How well do first-principles methods describe Y2Te3 (Fddd)?

Melting point: calculated: PET-MAD corrected by r2SCAN, by thermodynamic integration, by a potential corrected by DFT 1785 K | experiment: 1525 °C, or 1798 K